{"compound": "Ca5Au6Si4 (calcium gold silicide)", "space_group": "Cm, no. 8", "method": "r2SCAN meta-GGA", "d_NN(Au–Si) [Å]": 2.46, "nearest-neighbour Si–Si distance [Å]": 2.54, "d_NN(Ca–Au) [Å]": 2.99, "d_NN(Ca–Si) [Å]": 3.01}
{"compound": "YNi4", "space_group": "C2/m", "method": "r2SCAN meta-GGA", "nearest-neighbour Ni–Ni distance [Å]": 2.40, "d_NN(Y–Ni) [Å]": 2.75}
{"compound": "Fr2KYbCl6 (francium potassium ytterbium chloride)", "space_group": "Fm-3m, no. 225", "method": "r²SCAN+rVV10", "d_NN(Yb–Cl) [Å]": 2.58, "d_NN(K–Cl) [Å]": 2.94, "d_NN(Fr–Cl) [Å]": 3.90}
{"compound": "TiNbSnC", "space_group": "P-3m1", "method": "r2SCAN meta-GGA", "d_NN(Ti–C) [Å]": 2.15, "d_NN(Nb–C) [Å]": 2.19, "d_NN(Ti–Sn) [Å]": 2.95}
{"compound": "UV2O6 (uranium vanadium oxide)", "space_group": "P-31m, no. 162", "method": "r²SCAN+U", "d_NN(V–O) [Å]": 1.99, "d_NN(U–O) [Å]": 2.13}
{"compound": "intermetallic HfZrIrPd", "space_group": "F-43m, no. 216", "method": "r2SCAN meta-GGA", "d_NN(Hf–Ir) [Å]": 2.86, "d_NN(Hf–Pd) [Å]": 2.86, "d_NN(Zr–Ir) [Å]": 2.86}
{"compound": "BaInF5 (barium indium fluoride)", "space_group": "P2_12_12_1, no. 19", "method": "r2SCAN meta-GGA", "d_NN(In–F) [Å]": 2.09, "d_NN(Ba–F) [Å]": 2.64}
{"compound": "Li2Mg[B6O7(OH)6]2·2H2O", "space_group": "P-1, no. 2", "method": "r²SCAN+rVV10", "d_NN(H–O) [Å]": 0.97, "d_NN(B–O) [Å]": 1.36, "d_NN(Li–O) [Å]": 1.89, "d_NN(Mg–O) [Å]": 2.00}
{"compound": "MoCrP (molybdenum chromium phosphide)", "space_group": "P-62m, no. 189", "method": "r2SCAN meta-GGA", "d_NN(Cr–P) [Å]": 2.34, "d_NN(Mo–P) [Å]": 2.52}
{"compound": "Ba3Zn2Si2 (barium zinc silicide)", "space_group": "C2/m, no. 12", "method": "r2SCAN meta-GGA", "nearest-neighbour Si–Si distance [Å]": 2.46, "d_NN(Zn–Si) [Å]": 2.54, "d_NN(Ba–Zn) [Å]": 3.31}
{"compound": "Ce2ZrTiN5 (cerium zirconium titanium nitride)", "space_group": "Cmc2_1, no. 36", "method": "r2SCAN meta-GGA", "d_NN(Ti–N) [Å]": 1.91, "d_NN(Zr–N) [Å]": 2.16, "d_NN(Ce–N) [Å]": 2.31}
{"compound": "intermetallic LiPaPt6", "space_group": "P4/mmm, no. 123", "method": "r2SCAN meta-GGA", "nearest-neighbour Pt–Pt distance [Å]": 2.78, "d_NN(Li–Pt) [Å]": 2.81, "d_NN(Pa–Pt) [Å]": 2.85}
{"compound": "Mg3Fe3(AsO4)4", "space_group": "P21/c", "method": "r²SCAN+U", "d_NN(As–O) [Å]": 1.65, "d_NN(Mg–O) [Å]": 1.94, "d_NN(Fe–O) [Å]": 2.00}
{"compound": "intermetallic Hf3Mn2Co7", "space_group": "R-3m, no. 166", "method": "r2SCAN meta-GGA", "nearest-neighbour Co–Co distance [Å]": 2.37, "d_NN(Mn–Co) [Å]": 2.45, "d_NN(Hf–Co) [Å]": 2.78, "d_NN(Hf–Mn) [Å]": 2.84}
{"compound": "intermetallic Ba2SrIn", "space_group": "I-4, no. 82", "method": "r2SCAN meta-GGA", "d_NN(Sr–In) [Å]": 3.55, "d_NN(Ba–In) [Å]": 3.58}
{"compound": "C10H6Cu3N16O4", "space_group": "P2_1/c, no. 14", "method": "r²SCAN+rVV10", "d_NN(C–H) [Å]": 1.08, "nearest-neighbour N–N distance [Å]": 1.15, "d_NN(C–O) [Å]": 1.24, "d_NN(C–N) [Å]": 1.33, "d_NN(Cu–N) [Å]": 1.94}
{"compound": "intermetallic SrCa3Au4", "space_group": "P4/mmm, no. 123", "method": "r2SCAN meta-GGA", "d_NN(Ca–Au) [Å]": 3.11, "d_NN(Sr–Au) [Å]": 3.23}
{"compound": "intermetallic ScCoBi", "space_group": "F-43m, no. 216", "method": "r2SCAN meta-GGA", "d_NN(Co–Bi) [Å]": 2.71, "d_NN(Sc–Co) [Å]": 2.71}
{"compound": "YPtP", "space_group": "P63/mmc", "method": "r2SCAN meta-GGA", "d_NN(Pt–P) [Å]": 2.38, "d_NN(Y–P) [Å]": 3.03, "d_NN(Y–Pt) [Å]": 3.03}
{"compound": "CsTlCo2Br6 (cesium thallium cobalt bromide)", "space_group": "C2/c, no. 15", "method": "r²SCAN+U+rVV10", "d_NN(Co–Br) [Å]": 2.37, "d_NN(Tl–Br) [Å]": 3.22, "d_NN(Cs–Br) [Å]": 3.66}
{"compound": "Hf2Co6B (hafnium cobalt boride)", "space_group": "Fm-3m, no. 225", "method": "r2SCAN meta-GGA", "d_NN(Co–B) [Å]": 1.95, "d_NN(Hf–Co) [Å]": 2.65}
{"compound": "intermetallic Pd8Cu2Au3", "space_group": "P2/m, no. 10", "method": "r2SCAN meta-GGA", "nearest-neighbour Cu–Cu distance [Å]": 2.39, "d_NN(Pd–Cu) [Å]": 2.53, "d_NN(Pd–Au) [Å]": 2.73, "nearest-neighbour Au–Au distance [Å]": 2.80}
{"compound": "intermetallic Hf2NbFe8Al", "space_group": "R3m, no. 160", "method": "r2SCAN meta-GGA", "nearest-neighbour Fe–Fe distance [Å]": 2.43, "d_NN(Hf–Fe) [Å]": 2.81, "d_NN(Nb–Fe) [Å]": 2.82, "d_NN(Fe–Al) [Å]": 2.85}
{"compound": "intermetallic Hf5CrRu4", "space_group": "Pmma, no. 51", "method": "r2SCAN meta-GGA", "d_NN(Hf–Cr) [Å]": 2.74, "d_NN(Hf–Ru) [Å]": 2.79}